DFT results

PBEsol gives EuSrTi$_{2}$O$_{6}$ (europium strontium titanium oxide) (I$\bar{4}$2m) (-1.5% biaxial strain in the (001) plane) a density of states within about 0.2 eV of the Fermi level of 1.029 states/eV per atom, a spin polarisation near the Fermi level of 86.47 %, a largest spin moment on one atom of 6.420 μB, an energy relative to the unstrained cell of 5.787 meV/atom and a mean in-plane stress, positive in tension of -5.098 GPa.